Simulation summary

With transition-state theory on r2SCAN+rVV10 (no better than guessing on published processes), we obtain for the initial uptake of bis(ethylcyclopentadienyl)ruthenium after the inhibitor acetic acid (100 Pa; a layer with a one-molecule gap in each cell wherever it stays, which leaves SiOCH with none) on bare W(110) versus methylated amorphous SiO2 (a model of SiOCH), with 2.8 Si-CH3 and 1.4 OH per nm² (precursor at 10 Pa) (remark: this method missed its lab check on sticking probabilities; first steps on ideal surfaces, not a film's selectivity; one patch of a glass that a learned potential made; the limits are for a further step that takes 1 s or no time; the slab may have a lower form; this approach missed its lab check on selectivity; uptake on SiOCH may be too high; uptake on W(110) is rough) a lower limit of log10 of the uptake rate on W(110) over that on SiOCH (150 °C) of 1.2 and a upper limit of log10 of the uptake rate on W(110) over that on SiOCH (150 °C) of 5.1.